Task: estimate the G0W0 from r2SCAN result for B₂Ba₅BeN₆ (I4/mmm) (start: r²SCAN).
Answer: smallest direct quasiparticle gap from G0W0 on top of r2SCAN 3.25 eV and energy of the minimum direct gap above Eg in r²SCAN-based G₀W₀ 0.69 eV

Task: estimate the G0W0 from r2SCAN result for KSe₂Ta (P6₃/mmc) (start: r²SCAN).
Answer: smallest direct quasiparticle gap from G0W0 on top of r2SCAN 1.41 eV and energy of the minimum direct gap above Eg in r²SCAN-based G₀W₀ 0.36 eV

Q: What does G0W0 from r2SCAN give for AlGeLiSe₄ (I4̄) (start: r²SCAN)?
A: The smallest direct quasiparticle gap from G0W0 on top of r2SCAN is 3.72 eV and the energy of the minimum direct gap above Eg in r²SCAN-based G₀W₀ is 0.34 eV.

Q: What does G0W0 from r2SCAN give for Ag₁₆B₁₅NO₃₂ (P1) (start: r²SCAN)?
A: The smallest direct quasiparticle gap from G0W0 on top of r2SCAN is 2.96 eV and the energy of the minimum direct gap above Eg in r²SCAN-based G₀W₀ is 0.00 eV.

Task: estimate the G0W0 from r2SCAN result for Te₂Th (Pnma) (start: r²SCAN).
Answer: smallest direct quasiparticle gap from G0W0 on top of r2SCAN 0.82 eV and energy of the minimum direct gap above Eg in r²SCAN-based G₀W₀ 0.00 eV

Task: estimate the G0W0 from r2SCAN result for In₄S₃ (Pnnm) (start: r²SCAN).
Answer: smallest direct quasiparticle gap from G0W0 on top of r2SCAN 1.34 eV and energy of the minimum direct gap above Eg in r²SCAN-based G₀W₀ 0.00 eV